First-principles data

## BaAl2ZrO6 (P2_1/c), +2.4% equibiaxial strain in (001)
r²SCAN results
longest Zr–X distance (X = first-shell neighbor): 2.309 Å
lattice strain perpendicular to the (001) planes: -2.421 %

## Zr2Si (Pnma), +2.4% biaxial strain in the (001) plane
r²SCAN results
longest Zr–X distance (X = first-shell neighbor): 3.297 Å
lattice strain perpendicular to the (001) planes: -1.727 %

## Zr2Te (Cmcm), -1.5% biaxial strain in the (010) plane
r²SCAN results
longest Zr–X distance (X = first-shell neighbor): 3.201 Å
lattice strain perpendicular to the (010) planes: 1.227 %

## Zr8Co2N (C2/m), uniaxially strained by -2.4% along [010]
r²SCAN results
longest Zr–X distance (X = first-shell neighbor): 2.594 Å
mean lateral strain ε_lat: 0.734 %

## Hf4ZrTiS2Se10 (P1), +3% equibiaxial strain in (001)
r2SCAN+D3(BJ) results
longest Zr–X distance (X = first-shell neighbor): 2.708 Å
lattice strain perpendicular to the (001) planes: -1.354 %

## HfZr3NbN5 (Imm2)
r²SCAN results
longest Zr–X distance (X = first-shell neighbor): 2.315 Å